orthorhombic Pb3Ge2Sn (Imm2)
functional: DFT (LDA)
remark: without LO-TO splitting
highest zone-center phonon frequency: 213 cm-1

Co2AlGe2 (P-3m1)
functional: DFT (PBEsol)
remark: without LO-TO splitting
highest zone-center phonon frequency: 359 cm-1

brookite TiO2 (Pbca), +2.25% shear strain between [100] and [001]
functional: CHGNet 0.3.0 (machine-learned potential)
remark: without LO-TO splitting
highest zone-center phonon frequency: 767 cm-1
lab value: unstrained TiO2 (rutile, P42/mnm): highest zone-centre phonon = 826 cm⁻¹ (B2g, highest Raman-active mode)

orthorhombic ordered InP0.25Sb0.75 (Amm2)
functional: DFT (PBEsol)
remark: without LO-TO splitting
highest zone-center phonon frequency: 276 cm-1